Calculated properties

When the gas-phase ligand exchange BBr3 + Al(N(CH3)2)3 → BBr2N(CH3)2 + Al(N(CH3)2)2Br is calculated with ωB97X-D3(BJ), the entropy of the singlet transition state for step 2 of 2 relative to the separated reactants at 298 K and 1 bar is -202.0 J/(mol K) and the zero-point energy contribution to the transition-state enthalpy relative to the separated reactants (singlet pathway, step 2 of 2) is 9.5 kJ/mol.